formula  space group  theory  result  experimental value
B1 CaS  -  HSE06  calculated band-gap energy 3.4 eV  band gap 4.43 eV (NaCl type, single crystal, 2 K, indirect, X conduction band to Gamma valence band)
MoNi₄P  P-62m  r²SCAN  formation energy from the elements -0.2 eV per atom  -